First-principles data

Calculations on monoclinic Cd2MnZnTe4 [Cm, no. 8] (+1% strain applied along the [100] axis) with PBE yield a magnetization M of 0.6 μB per atom.